DFT results

At the r2SCAN+rVV10 level, Rb2BaSnTe4 (P21/c) shows a mean atomic volume of 41.8 Å^3/atom.

According to r2SCAN, Nb3BN (R-3) has a formation enthalpy of -0.79 eV atom⁻¹.